Simulation summary

crystal	theory	remark	σ(U) over sites [eV]
one N atom replacing one O atom in amorphous Ga-Zn oxide (Ga:Zn atomic ratio 2:1)	DD-PBE0	a learned potential made the glass; not checked against measurements, and a related check on crystals missed; a single hole may be bound too weakly	0.52
O at an interstitial site in amorphous In-Ga oxide (In:Ga = 3:1 at. ratio)	HSE06 (relaxed in HSE06)	a learned potential made the glass; not checked against measurements, and a related check on crystals missed	0.41